{"formula": "reaction Si2Cl6* → 2 SiCl3* on Ni/Si-terminated NiSi(111) precovered with 6.9 CO per nm²", "case": "slab area 1.16 × 10⁻¹⁴ cm² per cell", "xc": "harmonic transition-state theory on RPBE//rev-vdW-DF2", "remark": "the surface itself rearranges; only an estimate, as no saddle converged; may be too fast, as any rise to the separated fragments isn't counted", "log10 of the reaction probability per collision from the gas (300 °C, if the layer doesn't block it)": -45.6}
{"formula": "reaction NiCp(NO)* → Ni(cyclo[CCHCHCHCH])(NO)* + H* on Ni-terminated δ-Ni2Si(100) (axes b < a < c) precovered with 2.9 N(CH3)2 per nm²", "case": "slab area 1.05 × 10⁻¹⁴ cm² per cell", "xc": "harmonic transition-state theory on RPBE//rev-vdW-DF2", "remark": "the surface itself rearranges; may be too fast, as any rise to the separated fragments isn't counted", "log10 of the reaction probability per collision from the gas (300 °C, if the layer doesn't block it)": -10.0}
{"formula": "WF6* dissociation into WF5* and F* on the Si-terminated (112) surface of tetragonal WSi2 with 7.2 preadsorbed H atoms per nm²", "case": "slab area 1.24 × 10⁻¹⁴ cm² per cell", "xc": "harmonic transition-state theory on r²SCAN+rVV10//rev-vdW-DF2", "remark": "the same calculation in rev-vdW-DF2 missed its lab check on clean surfaces' barriers; the layer rearranges into a higher form than its reference, and a lower one may exist; any barrier to entering the layer is left out; only an estimate, as no saddle converged; may be too fast, as any rise to the separated fragments isn't counted", "log10 of the reaction probability per collision from the gas (300 °C, if the layer doesn't block it)": -0.1}
{"formula": "step SiH2I2* → SiH2I* + I* on I-precovered CoSi(100) (Co/Si termination, 5.1 I nm⁻²)", "case": "slab area 1.17 × 10⁻¹⁴ cm² per cell", "xc": "harmonic transition-state theory on rev-vdW-DF2", "remark": "this method missed its lab check on clean surfaces' barriers; the layer rearranges into a higher form than its reference, and a lower one may exist; the search may have missed a lower arrangement of the layer; any barrier to entering the layer is left out; only an estimate, as no saddle converged", "log10 of the reaction probability per collision from the gas (300 °C, if the layer doesn't block it)": -12.7}
{"formula": "HCHO(ads) → HCO(ads) + H(ads) on Rh(111) at a F precoverage of 11.9 nm⁻²", "case": "slab area 1.01 × 10⁻¹⁴ cm² per cell", "xc": "harmonic transition-state theory on RPBE//rev-vdW-DF2", "remark": "the barrier may be too high, as the path starts above the reactants' lowest state; any barrier to entering the layer is left out; only an estimate, as no saddle converged", "log10 of the reaction probability per collision from the gas (300 °C, if the layer doesn't block it)": -14.1}
{"formula": "reaction Al(CH3)2(Cp)* → Al(CH3)(Cp)* + CH3* on Al-terminated NiAl(100)", "xc": "harmonic transition-state theory on RPBE//rev-vdW-DF2", "log10 of the reaction probability per collision from the gas (300 °C)": -0.9}
{"formula": "the reaction Ru(tmm)(CO)3* → Ru(tmm)(CO)2* + CO* on Al-terminated RuAl(100) precovered with 3.1 CH3CH(CH2)CH3 per nm²", "case": "1.61 nm² cell, tmm: trimethylenemethane", "xc": "harmonic transition-state theory on rev-vdW-DF2", "remark": "this method missed its lab check on clean surfaces' barriers; any barrier to entering the layer is left out; may be too fast, as any rise to the separated fragments isn't counted", "log10 of the reaction probability per collision from the gas (300 °C, if the layer doesn't block it)": -1.9}
{"formula": "the reaction H2O2* → 2 OH* on Ir(111) precovered with 7.8 Cl per nm²", "case": "1.03 nm² cell", "xc": "harmonic transition-state theory on rev-vdW-DF2", "remark": "this method missed its lab check on clean surfaces' barriers; the saddle has no imaginary mode on a rigid slab; the layer rearranges into a higher form than its reference, and a lower one may exist; the search may have missed a lower arrangement of the layer; any barrier to entering the layer is left out; the saddle is mainly another motion than the bond's breaking", "log10 of the reaction probability per collision from the gas (300 °C, if the layer doesn't block it)": -1.1}